Task: estimate the r2SCAN+rVV10 result for K2Ce2MgSe6 in #12.
Answer: K-site V_zz -1.46 ×10²¹ V/m², η of the EFG at K 0.03, K quadrupolar coupling magnitude 2.14 MHz, K NQR frequency ν_NQR (highest line) 1.07 MHz, Ce-site V_zz 5.85 ×10²¹ V/m² and η of the EFG at Ce 0.04

Q: What does r2SCAN+U give for BaCo2(P2O7)2 in P-1?
A: The Ba-site V_zz is 14.5 ×10²¹ V/m², the η of the EFG at Ba is 0.62, the Ba quadrupolar coupling magnitude is 82.8 MHz, the Ba NQR frequency ν_NQR (highest line) is 44.0 MHz, the Co-site V_zz is 21.2 ×10²¹ V/m² and the η of the EFG at Co is 0.27.

Task: estimate the r2SCAN+U+rVV10 result for Rb2MnCl4F2 in I4/mmm.
Answer: electron band mass 4.80 m0

Task: estimate the r²SCAN result for Ti3Pd4In in #51.
Answer: avg. Bader vol. (Ti) 10.8 Å³, avg. Bader vol. (Pd) 19.7 Å³ and avg. Bader vol. (In) 16.7 Å³